DFT results

Formula	Symmetry	Method	Result
aluminum boride (Al3B5)	#166	r²SCAN	volumetric mass density 3.04 g/cm³; formation energy with respect to competing phases 172 meV atom⁻¹; E_coh 5.10 eV per atom; N(EF) 0.19 per eV per atom
hafnium titanium nitride (Hf2TiN3)	#139	r²SCAN	net magnetization 0.00 μB/atom